Simulation summary

r²SCAN run on KB5C (space group P4/nmm) finished: ρ_calc = 2.50 g/cm3, formation energy ΔE_cp relative to the most competing phases = -59 meV per atom, atomization energy per atom = 5.83 eV per atom